Calculated properties

We ran PET-OMat-S (machine-learned potential) on monoclinic CsRbLi2Zn2S4 [C2] and found that its E_form is -1.11 eV/atom.